First-principles data

1. VMn2Sn in P4/mmm, #123: TM (remark: doubtful) mean density of states in a window of roughly ±0.2 eV centred on EF 0.529 states/eV per atom, ⟨vF⟩ 3.251 10⁵ m/s, spin polarisation in the vicinity of the Fermi level -10.36 %, highest spin magnetic moment among all atomic sites 2.166 Bohr magnetons
2. La3AuN3 in P4/mmm, +2.25% uniaxial strain along [100]: SOGGA mean density of states in a window of roughly ±0.2 eV centred on EF 0.263 states/eV per atom, strain energy 4.170 meV atom⁻¹, longitudinal stress in uniaxial tension (+) or compression (−) 3.449 GPa
3. Ir8Pt in I4/mmm, #139: v2-sregTM mean density of states in a window of roughly ±0.2 eV centred on EF 1.004 states/eV per atom
4. Gd2PdAl4Si2 in I4/mmm, #139: r²SCAN mean density of states in a window of roughly ±0.2 eV centred on EF 0.341 states/eV per atom, spin polarisation in the vicinity of the Fermi level -8.85 %, highest spin magnetic moment among all atomic sites 6.845 Bohr magnetons